CdBiSbF8 (Cm) | r²SCAN+D3(BJ) | computed band gap 4.56 eV
cotunnite-type CaH2 (Pnma) | LDA | computed smallest direct gap 3.488 eV
LiAgNb2O6 (R3) | LDA | formation energy -2.58 eV per atom
BaSrCu2Si2 (P-3m1) | PBEsol+D3 | density of states within about 0.2 eV of the Fermi level 0.667 states/eV per atom
ordered AlP0.2As0.8 (I-4m2) | GFN1-xTB (tight binding) | volume 21.6 Å³ per atom
TiAl (Pmma) | LDA | density of states within about 0.2 eV of the Fermi level 1.038 states/eV per atom | mean Fermi velocity 2.182 10⁵ m/s
Ba2SrSc (F-43m) | HSE06 | volume 48.3 Å³ per atom
Ca2CdSe3 (Immm) | r²SCAN+D3(BJ)-ATM (remark: doubtful) | hole mass (harmonic mean over directions) 0.500 m_e
KLiCdS2 (P2/c) | LDA | electron effective mass 0.26 electron masses
ScCu4In (F-43m) | PBEsol | formation energy -0.29 eV per atom
BaSrHf2O6 (R3), shear strain of +1.5% between the [0001] and [11-20] directions | DD-RSH-CAM | computed band gap 7.54 eV
KCaCO3F (P-6m2) | evGW0@r²SCAN | computed smallest direct gap 7.428 eV